Calculated properties

[DFT (r2SCAN)] CsLiCrO4 (F-43m), (110) surface, 14.5 Å film (remark: doubtful): specific surface energy = 0.4 J m-2
[DFT (r2SCAN)] rock-salt HfN (Fm-3m), (001) surface, 4.5 Å film: work function Φ = 2.7 eV; vs expt.: HfN (Fm-3m): work function 3.7 eV